## model native oxide of W: a-WO₃, 4.1 OH nm⁻², reaction C4H9S* + H2 → BuSH + H* at a full inhibitor layer of butanethiol (bound by BuSH + OH* → C4H9S* + H2O; 4.1 per nm²), 1.46 nm² cell
r²SCAN+rVV10 results
remark: one patch of a glass that a learned potential made
Bader partial charge on the reacting W atom in the transition-state structure: 2.92 e
Bader partial charge on the reacting S atom in the transition-state structure: -0.29 e

## bare W(110), reaction Hf(OtBu)4 → C16H35HfO4* + H* (by C-H scission; Hf(OtBu)4 = tetrakis(tert-butoxo)hafnium) at a full inhibitor layer of trimethoxy(propyl)silane (bound by Si(nPr)(OMe)3 → SiC5H13O2* + CH2O* + ½ H2; 2.0 per nm²), 1.48 nm² cell
r²SCAN+rVV10 results
remark: an unconfirmed saddle; the inhibitors move aside, over an unknown barrier
Bader partial charge on the reacting W atom in the transition-state structure: 0.34 e
Bader partial charge on the reacting C atom in the transition-state structure: -0.27 e
Bader partial charge on the reacting H atom in the transition-state structure: -0.18 e

## α-cristobalite SiO₂(101) surface with a single-silanol density of 4.9 nm⁻², reaction O-WF5* + AlHMe2 → O-WHF4* + AlMe2F (ligand swap with a co-reactant; following O-H* + WF6 → O-WF5* + HF; the grafted W is bonded to one O of the surface), 1.63 nm² cell
r²SCAN+rVV10 results
q_Bader of the reacting W atom at the TS: 3.41 e
q_Bader of the reacting F atom at the TS: -0.63 e
q_Bader of the reacting Al atom at the TS: 2.39 e
q_Bader of the reacting H atom at the TS: -0.69 e